Simulation summary

- Pb8Fe3F24 (space group P-1): r2SCAN+U mean Bader basin volume (Pb) 20.4 Å³, mean Bader basin volume (Fe) 8.0 Å³, mean Bader basin volume (F) 13.4 Å³
- Au2Al2Bi (space group I4/mmm): DFT (r2SCAN) mean Bader basin volume (Au) 29.6 Å³, mean Bader basin volume (Al) 7.6 Å³, mean Bader basin volume (Bi) 26.0 Å³
- AgBeAsO4 (space group I-4): DFT (r2SCAN) mean Bader basin volume (Ag) 19.3 Å³, mean Bader basin volume (Be) 1.4 Å³, mean Bader basin volume (As) 7.6 Å³, mean Bader basin volume (O) 14.8 Å³
- CaLaPt5Ge2 (space group P4/mmm): DFT (r2SCAN) mean Bader basin volume (Ca) 13.3 Å³, mean Bader basin volume (La) 17.3 Å³, mean Bader basin volume (Pt) 21.2 Å³, mean Bader basin volume (Ge) 16.1 Å³
- Y2IrB6 (space group Pbam): DFT (r2SCAN) mean Bader basin volume (Y) 12.5 Å³, mean Bader basin volume (Ir) 16.9 Å³, mean Bader basin volume (B) 9.1 Å³
- Y2RhSi (space group Amm2): DFT (r2SCAN) mean Bader basin volume (Y) 16.5 Å³, mean Bader basin volume (Rh) 28.8 Å³, mean Bader basin volume (Si) 25.8 Å³
- Ti (space group R-3m): DFT (r2SCAN) mean Bader basin volume (Ti) 17.2 Å³
- Y3Rh4P4 (space group Immm): DFT (r2SCAN) mean Bader basin volume (Y) 13.7 Å³, mean Bader basin volume (Rh) 16.9 Å³, mean Bader basin volume (P) 18.0 Å³
- Mg3RhGa (space group Cmcm): DFT (r2SCAN) mean Bader basin volume (Mg) 7.0 Å³, mean Bader basin volume (Rh) 40.4 Å³, mean Bader basin volume (Ga) 28.2 Å³
- Ca3Ni2Ge2 (space group Pbcm): DFT (r2SCAN) mean Bader basin volume (Ca) 14.6 Å³, mean Bader basin volume (Ni) 19.7 Å³, mean Bader basin volume (Ge) 29.7 Å³
- NaCePu2S4 (space group P2/m): DFT (r2SCAN) mean Bader basin volume (Na) 9.0 Å³, mean Bader basin volume (Ce) 21.1 Å³, mean Bader basin volume (Pu) 21.4 Å³, mean Bader basin volume (S) 28.8 Å³
- Sr4TeS3 (space group R-3m): r2SCAN+rVV10 mean Bader basin volume (Sr) 19.3 Å³, mean Bader basin volume (Te) 47.8 Å³, mean Bader basin volume (S) 36.8 Å³
- SnNS (space group P21/c): r2SCAN+rVV10 mean Bader basin volume (Sn) 26.9 Å³, mean Bader basin volume (N) 19.4 Å³, mean Bader basin volume (S) 27.1 Å³
- Ag4In5Ga2 (space group P-1): DFT (r2SCAN) mean Bader basin volume (Ag) 20.5 Å³, mean Bader basin volume (In) 22.9 Å³, mean Bader basin volume (Ga) 17.6 Å³
- Zr6MoIr5 (space group Cmmm): DFT (r2SCAN) mean Bader basin volume (Zr) 12.8 Å³, mean Bader basin volume (Mo) 20.0 Å³, mean Bader basin volume (Ir) 23.5 Å³
- Cs2LiCr(CN)6 (space group P21/c): DFT (r2SCAN) mean Bader basin volume (Cs) 40.9 Å³, mean Bader basin volume (Li) 3.3 Å³, mean Bader basin volume (Cr) 8.2 Å³, mean Bader basin volume (C) 12.6 Å³, mean Bader basin volume (N) 22.3 Å³
- A15 Mo3Ge (space group Pm-3n): DFT (r2SCAN) mean Bader basin volume (Mo) 14.9 Å³, mean Bader basin volume (Ge) 15.3 Å³
- La8Rh5Pd (space group I-4): DFT (r2SCAN) mean Bader basin volume (La) 23.7 Å³, mean Bader basin volume (Rh) 29.7 Å³, mean Bader basin volume (Pd) 29.8 Å³
- MnPdF6 (space group R-3): r2SCAN+U mean Bader basin volume (Mn) 8.6 Å³, mean Bader basin volume (Pd) 10.9 Å³, mean Bader basin volume (F) 14.3 Å³
- Hf3NbZn4 (space group P4/mmm): DFT (r2SCAN) mean Bader basin volume (Hf) 16.4 Å³, mean Bader basin volume (Nb) 17.3 Å³, mean Bader basin volume (Zn) 17.9 Å³
- Mo2AsS2 (space group P21/m): DFT (r2SCAN) mean Bader basin volume (Mo) 13.4 Å³, mean Bader basin volume (As) 20.8 Å³, mean Bader basin volume (S) 19.4 Å³
- Sc2HfN2 (space group R-3m): DFT (r2SCAN) mean Bader basin volume (Sc) 15.7 Å³, mean Bader basin volume (Hf) 11.2 Å³, mean Bader basin volume (N) 13.4 Å³
- Li3TiPt4 (space group I4/mmm): DFT (r2SCAN) mean Bader basin volume (Li) 2.8 Å³, mean Bader basin volume (Ti) 8.6 Å³, mean Bader basin volume (Pt) 22.4 Å³
- Zr6RuCu5 (space group Cmmm): DFT (r2SCAN) mean Bader basin volume (Zr) 15.2 Å³, mean Bader basin volume (Ru) 24.0 Å³, mean Bader basin volume (Cu) 18.5 Å³
- Ti4Ni2P3 (space group Amm2): DFT (r2SCAN) mean Bader basin volume (Ti) 10.1 Å³, mean Bader basin volume (Ni) 12.0 Å³, mean Bader basin volume (P) 17.8 Å³
- Sn2GeTe3 (space group Pm): r2SCAN+rVV10 mean Bader basin volume (Sn) 25.6 Å³, mean Bader basin volume (Ge) 22.7 Å³, mean Bader basin volume (Te) 36.7 Å³
- Ba3Au4P2 (space group C2/m): r2SCAN+rVV10 mean Bader basin volume (Ba) 25.5 Å³, mean Bader basin volume (Au) 27.4 Å³, mean Bader basin volume (P) 24.8 Å³
- C12H16N2O6S2 (space group P21/c): r2SCAN+rVV10 mean Bader basin volume (C) 10.9 Å³, mean Bader basin volume (H) 4.8 Å³, mean Bader basin volume (O) 17.1 Å³, mean Bader basin volume (N) 12.6 Å³, mean Bader basin volume (S) 5.1 Å³
- BaAuGa (space group P63/mmc): DFT (r2SCAN) mean Bader basin volume (Ba) 28.4 Å³, mean Bader basin volume (Au) 32.7 Å³, mean Bader basin volume (Ga) 24.6 Å³
- Ba2Pt7Ga12 (space group P-6): DFT (r2SCAN) mean Bader basin volume (Ba) 23.4 Å³, mean Bader basin volume (Pt) 23.4 Å³, mean Bader basin volume (Ga) 14.1 Å³
- Cs3ThNp2Se6 (space group C2/m): r2SCAN+rVV10 mean Bader basin volume (Cs) 37.7 Å³, mean Bader basin volume (Th) 23.0 Å³, mean Bader basin volume (Np) 23.2 Å³, mean Bader basin volume (Se) 36.7 Å³
- HfNiAl2 (space group Cmcm): DFT (r2SCAN) mean Bader basin volume (Hf) 15.3 Å³, mean Bader basin volume (Ni) 24.4 Å³, mean Bader basin volume (Al) 10.8 Å³